compound	space group	system	method	result	expt.
Sc<sub>3</sub>GaO<sub>6</sub> (scandium gallium oxide)	R-3, #148	-	TASK	calculated excess of the least direct gap over the band gap in TASK 0.08 eV	-
Rb2InGe4As7	Cm	-	hybrid DFT (HSE06)	calculated band gap 0.84 eV	-
Sc<sub>5</sub>Zr<sub>4</sub>N<sub>10</sub> (scandium zirconium nitride)	C2/m, #12	-	DFT (r2SCAN)	elongation of the equilibrium shape 1; flatness of the equilibrium shape 1.031; share of the equilibrium shape on its main form of face 34 %; mean surface energy of the equilibrium shape 1.34 J/m²; formation energy of a 5 nm particle -1.845 eV per atom; sphericity of the equilibrium shape 0.81	-
In<sub>36</sub>IrTe<sub>18</sub>Se<sub>17</sub>	P3m1, #156	-	r2SCAN+rVV10	bulk modulus 31 GPa	-
BeSe	P63/mmc	-	DFT (r2SCAN)	calculated band gap 0.76 eV	BeSe (adamantine, F-43m): band gap = 4.3 eV (300 K)
Tl9SbTe6	I4	(110) surface	r2SCAN+rVV10	ionization energy 4.28 eV	-
MgNi2O3	Immm	-	r2SCAN+U	formation energy -1.85 eV/atom	-
Sc<sub>5</sub>GeTe<sub>4</sub> (001) surface	I4/m, #87	-	r2SCAN+rVV10	work function 3.44 eV	-